r2SCAN meta-GGA run on ZnS in F-43m, #216, Cl_S at the Zn core of the 30° Shockley partial dislocation, Burgers vector 1/6⟨112⟩, line along ⟨110⟩, glide plane (111), core structure: glide set, unreconstructed, one defect per 15.2 Å of line finished: distance from Cl to its nearest atom (in the bulk, charge +1) = 2.56 Å, Löwdin charge of Cl (in the bulk, charge +1) = -0.64 e